According to r²SCAN+rVV10, the reaction NH3(g) → NH2* + H* (dissociative adsorption) at facing atoms of two dimer rows (bare Si and bare Si) on (001)-oriented silicon with a clean 2×1 surface (cell area 2.36 nm²) (remark: its k-points omit Γ, so the gap may be too wide) has a calculated gap of the thin slab with its surface states (before the step) of 0.58 eV and a calculated gap of the thin slab with its surface states (at the transition state) of 0.28 eV. According to HSE06-D3(BJ)//r²SCAN+rVV10, the etch step (*O)SiF3 + HF(g) + HF(g) → *OH + HF(g) + SiF4(g) (HF breaking the last Si-O back bond, with a second HF as the proton's relay; once the site has reacted with 1 HF) on α-quartz SiO2(0001) with 9.7 F per nm² (1.44 nm² cell) (remark: one edge is a state of the slab's back; the saddle covers only a later part of the step) has a calculated gap of the thin slab with its surface states (at the transition state) of 7.36 eV. At the HSE06-D3(BJ)//r²SCAN+rVV10 level, the etch step (*N)2SiF2 + HF(g) + HF(g) → (*N)SiF3 + *NH + HF(g) (HF breaking the Si-N back bond, with a second HF as the proton's relay; once the site has reacted with 1 HF) on amorphous Si3N4 with 4.3 F and 4.3 NH per nm² (at the Si that starts bonded to F at 1.58, F at 1.58, N at 1.72 and N at 1.74 Å, whose 1.72 Å bond breaks, 1.16 nm² cell) (remark: one patch of a glass that a learned potential made; one site of one small amorphous model; the saddle covers only part of the step; the surface is metastable, as it has a lower form) shows a calculated gap of the thin slab with its surface states (at the transition state) of 5.10 eV.